Computed values

According to PBE0-D3(BJ), the gas-phase reaction Bi(NEtMe)3 + NH3 → Bi(NH2)(NEtMe)2 + HNEtMe (remark: not checked against measurements; the barrier from the reactants' complex may be much higher) has a ΔH‡ (298 K), one step, relative to separated reactants of 46.5 kJ/mol and a ΔS^‡ of the elementary step at 298 K and 1 bar, vs. separated reactants of -156 J/(mol K). According to ωB97X-D3(BJ), gaseous VOF3 (name: trifluorooxovanadium) has a d(V–O) of 1.536 Å, a vanadium–fluorine distance (centre to ligand) of 1.717 Å, a ∠F–V–F of 110 ° and a θ_F-V-O of 109 °. According to HSE06 on r2SCAN+rVV10 geometries, Hf0.5Zr0.5O2 (polar orthorhombic Pca2₁) doped with Gd on 6.25% of the cation sublattice and charge-balanced by vacancies on 1.56% of O sites (-2% biaxially strained (001) film, disorder represented by a single Hf15Zr15Gd2O63 SQS, concerted polarization flip, polar and spacer layers exchanging roles) (remark: 4f levels left out) has a calculated electronic band gap (at the transition state) of 5.14 eV. According to r2SCAN+rVV10//rev-vdW-DF2, the Mo(321) surface step *Mo(acac)2 + *H → *Mo(acac) + *Hacac (Hacac: acetylacetone (enol), acac: acetylacetonate) (remark: the same calculation in rev-vdW-DF2 missed its lab check; a much lower path may exist; DFT didn't follow the whole path) has a transition-state energy relative to the separately adsorbed reactants of 2.70 eV. According to r2SCAN+rVV10, the reaction O-H* + Ru(EtCp)2 → O-Ru(EtCp)* + EtCpH (Ru(EtCp)2 = bis(ethylcyclopentadienyl)ruthenium) at a full inhibitor layer of (dimethylamino)trimethylsilane (bound by SiMe3(NMe2) + H* → SiC3H9* + C2H7N; 0.7 per nm²) on methylated amorphous SiO2 (a model of SiOCH), with 2.8 Si-CH3 and 1.4 OH per nm² (1.45 nm² cell) (remark: not checked against measurements; one patch of a glass that a learned potential made; the slab may have a lower form) has a transition-state level, with the zero of energy at the separated reactants of 1.79 eV, an activation barrier from the adsorbed state of 2.51 eV, a transition-state destabilization by the inhibitor (positive if raised), inhibited minus uninhibited surface at their respective best sites of 0.60 eV, an E(adsorbed products) − E(separated reactants) of 1.03 eV and an overall reaction energy, separated reactants to separated products of 2.46 eV. According to HSE06 on r2SCAN geometries, a Ga atom (bonded to 5 O; to 4 O without the defect; 3.67 Å from the defect) at an O vacancy (charge 0; the missing O was bonded to 3 Ga; nearest metals Ga at 1.6 Å, Ga at 1.6 Å, Ga at 1.9 Å, Ga at 3.4 Å and Ga at 3.5 Å) in amorphous Ga2O3 (remark: such values missed their lab check; a learned potential made the glass) has a gallium-71 quadrupolar coupling C_Q of -34.6 MHz. According to r2SCAN with semicore states, an O atom (bonded to 3 Ga at 1.85 to 1.95 Å) in In-Ga-O in the amorphous phase (In:Ga at. ratio 1:5) (pristine structure from quench run 2) (remark: such values missed their lab check; a learned potential made the glass) has a ¹⁷O quadrupole coupling constant (C_Q) of 5.70 MHz. According to transition-state theory on optB88-vdW//r2SCAN+rVV10, the reaction HfCl4 → HfCl3* + Cl* at a full inhibitor layer of pyridine (bound by pyridine → C5H4N* + ½ H2; 4.7 per nm²), less one molecule per cell, on bare W(110) (1.48 nm² cell, gas at 10 Pa) (remark: not checked against measurements; a higher saddle may lie on the way; the inhibitors move aside, over an unknown barrier; the product can fall back, so it assumes a further step that takes 1 s; with estimated vibrations) has a base-10 logarithm of the per-site net rate in s⁻¹ at 150 °C, assuming no competing reactions of -16.0, a base-10 logarithm of the per-site net rate in s⁻¹ at 250 °C, assuming no competing reactions of -12.8 and a base-10 logarithm of the per-site net rate in s⁻¹ at 350 °C, assuming no competing reactions of -10.7. According to TASK, interstitial-type O defect near the boundary of non-crystalline SiO2 on non-crystalline InGaZnO4 (3.2 Å into the amorphous InGaZnO4 from interface 2, bonded to 2 In + 1 O at charge +1, bonded to 3 In + 1 Zn at charge -2) (remark: one site in one model; includes a wider rearrangement of the stack; the same calculation in HSE06 missed its lab check) has an effective U for charge state 0 of 1.58 eV and an effective U for charge state -1 of -1.42 eV. At the harmonic transition-state theory on RPBE//rev-vdW-DF2 level, the reaction Ni(CH2CHCH2)(Cp)* + H* → Ni(CH2CHCH2)* + CpH* on Ni-terminated δ-Ni2Si(100) (axes b < a < c) shows a lg(kf/s⁻¹) at 200 °C, site-normalised, unit coverages of 5.6, a lg(kf/s⁻¹) at 300 °C, site-normalised, unit coverages of 6.8, a lg(kf/s⁻¹) at 400 °C, site-normalised, unit coverages of 7.7 and a log10 kb (s⁻¹ per site, unit coverages) at 300 °C of 2.0. At the r2SCAN-D4//ωB97X-D3(BJ) level, electron-impact ion-pair formation from gas-phase SiCl2(OSiH3) giving SiCl(OSiH3)⁺ and Cl⁻ (remark: not checked against measurements) shows a thermodynamic energy threshold E_thr at 0 K of 8.34 eV. At the DFT (LDA) level, an antiparallel bilayer of HfS2 sliding from AbC AcB to AbC BaC stacking (under a vertical pressure of 4 GPa, sites lettered from the bottom, anions in capitals) (remark: not checked against measurements) shows a C11 (2D, monolayer) of 86.6 N/m and a C12 (2D, monolayer) of 15.0 N/m. According to ωB97M-V/C-PCM//B3LYP-D4, the aqueous cleavage of the Si-O bond of SiH2(OSiH3)-OSiH3 (a cluster model of hydrogen silsesquioxane) by H3PO4 (3 further explicit waters, etchant at 1 mol/L, associative path) (remark: this method missed its lab check; the change with temperature is unreliable) has a decadic logarithm of the Eyring–Polanyi rate per bond in s⁻¹ at 80 °C with etchant at 1 mol dm⁻³ of -0.4 and a decadic logarithm of the Eyring–Polanyi rate per bond in s⁻¹ at 160 °C with etchant at 1 mol dm⁻³ of 0.1. At the DFT (r2SCAN) level, aluminum- and fluorine-doped tetragonal ZrO2 (space group P42/nmc) with Al on 6.25% of the cation sites and F on 3.12% of the anion sites (σ = 0, single SQS configuration, Zr30Al2O62F2) (remark: not checked against measurements) shows a mean electronic dielectric constant of 4.89. At the ωB97M-V//ωB97X-D3(BJ) level, gaseous AlEt2 (name: diethylaluminium) (remark: not checked against measurements) shows a vertical ionisation energy (VIE) of 6.70 eV, a vertical electron affinity of 0.73 eV, an adiabatic electron affinity EA_ad of 1.03 eV and an anion vertical electron detachment energy (VEDE) of 1.23 eV. At the transition-state theory on r2SCAN+rVV10 level, the reaction Si-O + H2O → Si-OH + H-O of one molecule with one Si-O bond in porous low-k organosilicate glass (SiCOH) with two methyl groups per three Si atoms (simulated as Si27C18O45H54) (for one representative 1.63 Å Si–O bond, attacked Si coordinated by 3 O and 1 C, leaving O by 2 Si, Si–O–Si angle 134°) (remark: not checked against measurements; the glass is a bond-switching model; may be several orders of magnitude too high; no tunnelling or back reaction) shows an intrinsic rate constant at 25 °C with the molecule in place at the bond (log10 of the value in s⁻¹) of -15.8 and a log10 of the number of reactions per bond per second at 25 °C when equilibrated with the gas at 1 bar of -16.7.